Simulation summary

compound & space group & system & theory & remark & result \\
\hline
low-cristobalite SiO$_{2}$(101) (single-silanol coverage: 4.9 nm⁻²) & - & band of the Si-O stretch of OH bonded to Hf and Si (one mode per cell) at the reacting site after the step Hf-O-H* + TiCl4 → Hf-O-TiCl3* + HCl (earlier: HfCl4 binds at O-H and loses Cl as HCl, then H2O replaces the grafted group's Cl with OH, releasing HCl (three times)), A$_{cell}$ = 1.6 nm² & rev-vdW-DF2 & the product may have lower forms & mean length of the stretching bonds 1.702 Å \\
NH/TiN(111) (1 ML, bulk-continuation N sites) & - & Cl atom (bonded to Ti of the surface; accepting an H bond from N; one of 2 alike) of reacted Cl2 (split into 2 × Cl (on Ti)), coverage 1.08 × 10¹⁴ cm⁻² & r2SCAN ΔSCF on r2SCAN+rVV10 geometries & its lab check passed, but had no case like this; an idealized termination; other products may be lower & core-level Cl 2p3/2 binding energy (from the Fermi level, calibrated to one measured line) 198.05 eV \\
isolated Fe adatom on Rh(100) & - & - & r2SCAN+rVV10 & the program warned about an electronic state & energy change on exchange with a surface atom 0.276 eV \\
β-silicon carbide & - & P–vacancy complex (PSi–VC), 3C polytype, charge +2, spin 1/2, about C3v symmetry, nucleus: Si with 4 C at 1.88 to 1.91 Å, 6.27 Å from the atom with the most spin, mean of 3 alike & r2SCAN on HSE06 geometries & the isotropic part lacks core polarization & isotropic ²⁹Si hyperfine coupling a -4.19 MHz; axial ²⁹Si hyperfine coupling b (A∥ = a + 2b) -0.80 MHz \\
amorphous InGaO_x (In/Ga = 3/1) & - & O atom (bonded to 4 In; 3.23 Å from the defect) at an O vacancy with one H 3.2 Å away (charge -1; as H on metal; the missing O was bonded to 4 In; the metals nearest to the vacant site are In at 1.8 Å, In at 1.8 Å, In at 2.4 Å, In at 3.8 Å and In at 3.8 Å) & HSE06 on r2SCAN geometries & such values missed their lab check; a learned potential made the glass; metals trap two of the electrons, and in HSE06 such forms are almost never as stable as charge +1; the sign means little, as η is near 1 & quadrupole coupling C_Q of ¹⁷O -2.35 MHz \\
interstitial C near the interface of nitrided SiO2 on the polar faces of 4H-SiC & - & 2.2 Å into the amorphous SiO2 from interface 2, the C face, (000-1), of 4H-SiC against nitrided SiO2, bonded to 1 O + 1 Si at charge +2, bonded to 1 O + 2 Si at charge -2 & HISS & one site in one model; shallow levels aren't counted; includes a wider rearrangement of the stack; its rebonding leaves an atom further out short of a bond; the defect moves or rebonds away from this site & stable charge with the Fermi level at the VBM of 4H-SiC 2 e; stable charge with the Fermi level at the CBM of 4H-SiC -2 e \\
polar orthorhombic (Pca21) Hf0.5Zr0.5O2 with Eu on 12.5% of the cation sites and compensating vacancies on 3.12% of the O sites & - & stress-free, one quasi-random Hf14Zr14Eu4O62 cell & LDA & not checked against measurements & Hill bulk modulus 219 GPa; Hill shear modulus 90 GPa \\
boron nitride & #216 & C–Mg complex (CB–MgB), ground-state configuration in each charge state & HSE06 & a charge isn't stable at this strain; not checked against measurements & change in formation energy at +2% biaxial strain in the (001) plane in the most favourable orientation (charge +1, Fermi level at the valence band top) -584 meV \\
bixbyite indium(III) oxide & - & Al–Mo complex (AlIn–MoIn), charge +2, spin 1/2, on the In site with 6 O at a mean 2.18 Å and the In site with 6 O at a mean 2.19 Å, about C1 symmetry, nucleus: In with 6 O at 2.12 to 2.38 Å, 3.35 Å from the atom with the most spin & PBEsol on HSE06 geometries & - & quadrupole coupling eQVzz/h of ¹¹⁵In -133 MHz; net spin on the atom (in its Voronoi cell) 0.001 electrons \\
Ge on Si's site near the interface of SiO2 on Si0.75Ge0.25(110) strained to Si & - & a-SiO$_{2}$ side, 1.1 Å from interface 1, site with 4 O nearest neighbors & HSE06 & one site in one model & net spin moment (charge state 0) 0.00 μB; length of the Ge atom's shortest bond, to O (charge state 0) 1.761 Å; intrinsic atomic orbital (IAO) charge of the Ge atom (charge state 0) 1.25 e \\
bare AlN(10-10) & - & ordered monolayer of the carboxylic acid C8H8O2 (R-COOH → RCOO* + H*, R = benzyl, H* on a surface anion), 4.32 molecules per nm², 2 per cell & rev-vdW-DF2 & - & mean number of bonds to the surface 1.5 per molecule; mean bond length from the molecule's O to the surface's Al 1.84 Å \\
Si_i in amorphous Ru$_{72}$B$_{28}$ & - & geometry-optimized from the largest cavities, site average & r2SCAN & a learned potential made the glass & Bader charge of Si (at rest) 1.09 e; Bader volume of Si (at rest) 8.4 Å³; magnetic moment of Si (at rest) 0 μB; distance from Si to its nearest atom (at rest) 2.23 Å \\
reaction Ru(CH3)Cp(CO)2* → Ru(cyclo[CCHCHCHCH])(CH3)(CO)2* + H* on Ru(0001) precovered with 10.1 O per nm² & - & lateral cell area: 1.59 nm² & rev-vdW-DF2 & this method missed its lab check on clean surfaces' barriers & activation barrier from the adsorbed reactant 1.32 eV \\
Sn incorporated on the Si sublattice where Si-terminated CoSi$_{2}$(111) meets β-Si$_{3}$N$_{4}$(0001) in a coincidence lattice & - & areal solute density 1/0.49 nm⁻², commensurate 4:1 surface cells, θ = 0°, ε(Si$_{3}$N$_{4}$) = -1.2%, -1.2% & PBEsol & the same calculation in r2SCAN missed its lab check; an idealized interface, with no sites tried inside the Si3N4; depends on the coverage, as the cell is narrow; the fracture surfaces are metastable; includes a transfer of charge that parted faces wouldn't have & Rice-Wang change in the work of separation per solute atom (negative if embrittling) (solute on the Si3N4 fracture surface) -0.64 eV \\
MgO & Fm-3m & Al on Mg's site next to Ga on Mg's site, charge 0, atom: O with 1 Al at 1.93 Å, 4 Mg at 1.97 to 2.34 Å and 1 Ga at 2.34 Å, 1.9 Å from the defect & HSE06 ΔSCF on r2SCAN geometries & such values missed their lab check & core-level O 1s binding-energy shift (relative to the perfect crystal) -0.44 eV \\
gas-phase ligand exchange Rh(hfac)(CO)2 + SiH2Cl2 → RhH(CO)2 + SiHCl2OC(CF3)(CHC(CF3)(O)) & - & hfac: hexafluoroacetylacetonate & ωB97X-D3(BJ) & - & reaction entropy at 298 K and 1 bar 36.3 J/(mol K); zero-point contribution to the reaction enthalpy -6.0 kJ/mol \\